C2H6Cl5SeTa in Cmc21, -1% equibiaxial strain in (001)
functional: r²SCANh
calculated lowest direct band-gap energy E_dir: 3.224 eV